DFT results

We ran HSE06 on BiGaO₃ [R3c] and found that its computed lowest direct bandgap is 4.57 eV, its mass density is 8.90 g/cm³ and its decomposition energy (negative if stable) is 74 meV/atom.
When Li₅O₅Ta [C2/m] is calculated with HSE06, the computed lowest direct bandgap is 5.52 eV.
When Cl₃CoO₂ [Cmcm] is calculated with r2SCAN+U, the computed lowest direct bandgap is 0.39 eV.
We ran r2SCANh on BiInO₃ (bismuth indate) [R3c] and found that its computed lowest direct bandgap is 4.47 eV, its mass density is 8.55 g/cm³ and its decomposition energy (negative if stable) is 36 meV/atom.